We ran PBE0-D3(BJ)//ωB97X-D3(BJ) on gaseous Ge(OMe)3 (name: trimethoxogermanium) (remark: not checked against measurements) and found that its vertical ionization energy is 8.18 eV, its adiabatic ionization energy is 7.12 eV, its vertical electron affinity is 1.45 eV, its adiabatic electron affinity is 2.44 eV and its anion vertical detachment energy is 3.16 eV.